Computed values

r2SCAN run on SrFe2As2 (No. 139), (101) facet, film thickness 11.1 Å (remark: doubtful) finished: density of electronic states g(E) within roughly 0.2 eV on either side of the Fermi level = 0.858 states/eV per atom
PBE run on InGaAlP3 (No. 20) finished: calculated maximum bandgap in the neighbourhood of the Fermi energy = 1.572 eV, calculated occupied-unoccupied gap = 1.572 eV
HSEsol run on Pb2ZrTiO6 (No. 38), (010) facet, film thickness 12.0 Å finished: calculated min. direct gap = 3.425 eV
r2SCAN run on CaF2-type NiSi2, (111) facet, film thickness 15.6 Å finished: surface energy γ = 1.13 J m⁻²
PBEsol+D3 run on SnSTe (P3m1) (remark: doubtful: it includes the strain energy of another functional's geometry) finished: formation energy = -0.23 eV atom⁻¹
PBE run on Ti2C (No. 166), (11-20) facet, film thickness 6.2 Å finished: surface energy γ = 2.90 J m⁻²
SevenNet-l3i5 (machine-learned potential) run on LiZnSb (No. 36), neutral Sb vacancy (VSb), 24-site supercell, all Δμ = 0 relative to the elemental phases finished: defect formation energy = 1.73 eV
PBE run on MgCdZnO3 (No. 156), (11-20) facet, film thickness 6.3 Å finished: mean distance to the closest neighbouring atom = 1.985 angstrom, extent of the slab's atomic coordinates along the surface normal = 5.228 angstrom, shortest interatomic distance = 1.910 angstrom